Simulation summary

GaTe, neutral Te-on-Ga antisite (site 3 of 3) in a sheet, 36-atom cell; PBE (remark: doubtful); electron affinity 4.36 eV
BAs (space group P6_3/mmc, No. 194), sheet, 3-layer slab; rev-vdW-DF2; ionization energy 5.14 eV
ordered Mg0.5Zn0.5O (space group C2/m, No. 12), (010) facet, 7.5 Å thick film; PBE; ionization energy 4.80 eV
1T-HfS2 (space group P-3m1, No. 164), sheet, 4-layer slab; LDA; mean electron effective mass 0.43 m_e
cubic BaCl2 (space group Fm-3m, No. 225), (111) facet, 8.4 Å thick film; r2SCAN; surface energy 0.22 J/m2
AgCuAs2S2 (space group Pmn2_1, No. 31), (100) facet, 5.7 Å thick film; PBEsol; electron affinity 4.00 eV
hausmannite (Mn3O4), H_i⁰, calculated in a cell of 28 atoms; PBEsol; largest shift of a host atom 0.317 Å
In2Ga2AlP5 (space group Imm2, No. 44); HSE06; calculated smallest direct gap 2.171 eV
Sb2Te3 (space group Immm), (010) surface, 6.3 Å film; PBE+D3(BJ); work function 3.82 eV; vs lab value: Sb2Te3 (R-3m): work function = 4.45 eV (bulk material value)
CrF3 (space group R-3c), neutral H interstitial, 32-atom cell; SCAN; calculated widest gap near the Fermi level 2.410 eV; calculated gap between filled and empty levels 0.000 eV
GaAlNAs (space group Pmm2, No. 25); LDA; density of states within about 0.4 eV of the Fermi level 0.151 states/eV per atom
MgZn2SeTe2 (space group Imm2), (010) surface, 8.6 Å film; HSE06@PBE; electron affinity 3.53 eV
CaO (space group I4/mmm), neutral Li interstitial, under +3% of biaxial strain in the (001) plane, 32-atom cell; vdW-DF-C09 (remark: doubtful); net spin moment of the cell 0.039 μB; largest spin moment on one atom 0.003 μB
ordered Sc0.5Ga0.5N (space group Fd-3m, No. 227), (001) facet, 10.9 Å thick film; PBE; calculated smallest direct gap 1.651 eV
Ti (space group P6/mmm); PBEsol; density of states within about 0.2 eV of the Fermi level 0.968 states/eV per atom; mean Fermi velocity 2.355 10⁵ m/s
TiVC2 (space group R-3m, No. 166), (10-10) facet, 5.2 Å thick film; PBE; density of states within about 0.2 eV of the Fermi level 0.589 states/eV per atom
sphalerite ZnSe, (110) facet, 10.1 Å thick film; PBE; surface energy 0.32 J/m2; vs lab value: surface energy = 0.6 J/m² ((110) face, fracture energy, fracture experiments)
TiRhCoAl (space group P4mm, No. 99), V_Al⁰, calculated in a cell of 32 atoms; SCAN; density of states within about 0.4 eV of the Fermi level 0.512 states/eV per atom
AgCu3O2 (space group R-3m, No. 166), H_i⁰, calculated in a cell of 24 atoms; r2SCAN+D3(BJ); calculated widest gap near the Fermi level 0.754 eV; calculated gap between filled and empty levels 0.000 eV
VNbSe4 (space group P2_1/c, No. 14), (001) facet, 11.5 Å thick film; PET-OMat-S (machine-learned potential); surface energy 0.49 J/m2
PtAgCu2 (space group Pmm2, No. 25); PBEsol; volume 13.7 Å³/atom
YScAl3N5 (space group Imm2, No. 44); PET-MAD-S 1.6 (machine-learned potential); highest zone-centre vibration of the computed cell 786.3 cm⁻¹
Ga3Se2S (space group Cm, No. 8); PET-OMat-S+D3(BJ) (machine-learned potential); volume 23.6 Å³/atom
In2GaPAs2 (space group P3m1, No. 156); PBE (remark: doubtful); elastic constant C44 26.65 GPa; Poisson's ratio (Hill average) 0.278; Vickers hardness (empirical estimate) 4.344 GPa; longitudinal speed of sound in a polycrystal 4.327 km/s; transverse speed of sound in a polycrystal 2.400 km/s; elastic Debye temperature 266.6 K